First-principles data

formula, system, theory, remark, result
added Ba atom in a-Si₂N₂O, electron chemical potential at midgap, PBEsol on r2SCAN geometries, not checked against measurements; a learned potential made the glass; no lower charge was tried; the guest binds to a flaw of the glass in some cells, most stable charge state 0.00 e
interstitial hydrogen in amorphous indium scandium oxide (In:Sc = 5:1), -, HSE, "a learned potential made the glass; not checked against measurements; leaves out levels buried in the valence band; some of its traps are shallow in r2SCAN, and may ionise in a larger cell", "standard deviation over sites of the filled Kohn-Sham defect level (charge -1, as a hydroxyl beside two trapped electrons) 0.28 eV"